Calculated properties

Crystal	Case	Functional	Remark	Result
α-quartz SiO2	O_i, net charge -2 e	r2SCAN	-	Si Bader charge (one atom, 2.8 Å from the defect center) 3.22 e; O Bader charge (one atom, 3.0 Å from the defect center) -1.61 e; Si Bader charge (one atom, 3.0 Å from the defect center) 3.22 e; O Bader charge averaged over 3 atoms located 3.1 Å from the center of the defect -1.61 e; Si Bader charge (one atom, 3.3 Å from the defect center) 3.23 e; O Bader charge (one atom, 3.4 Å from the defect center) -1.62 e
Si(100)-p(2×2) (clean, buckled dimers)	surface Si atom (bonded to 3 Si, and to Ti of the adsorbate; 0.3 Å below the adsorbate-free surface's top heavy atom; one of 2 alike) beside reacted TiI4 (split into I3Ti (on Si) and I (on Si)), adsorbate coverage of 0.85 per nm²	r2SCAN on r2SCAN+rVV10 geometries	other products may be lower	ground-state Bader charge of Si -0.19 e; Bader charge on core-ionised Si, counting the hole's positive charge -1.27 e; CLS_max − CLS_min for Si 2p3/2 over like atoms (initial state) 0.07 eV